crystal & space group & case & functional & remark & energy of substitution [eV] \\
\hline
BRh$_{6}$Sn$_{4}$ & P6$_{3}$/mmc & B-site Ga (Ga$_\text{B}$), 1 in 4 & r2SCAN+SOC & doubtful: it includes the strain energy of another functional's geometry & 1.82 \\
Ag$_{3}$F$_{7}$Si & Cm & Si-site Sb (Sb$_\text{Si}$), 1 in 4 & DFT-PBEsol & doubtful & 5.35 \\